[r2SCAN meta-GGA] YbIr2 (space group Fd-3m): mean imaginary part of the interband dielectric function from 800 to 2500 nm = 57